DFT results

When the reaction SiH3(NSi2H6) → SiH3* + NSi2H6* (dissociative adsorption) on monoclinic HfO₂(1̄11), bare (1.31 nm² surface cell) is calculated with r2SCAN+rVV10, the Si-O distance at the transition state (a bond that the reaction forms) is 1.78 Å, the N-Hf distance at the transition state (a bond that the reaction forms) is 2.25 Å and the Si-N distance at the transition state (a bond that the reaction breaks) is 1.98 Å.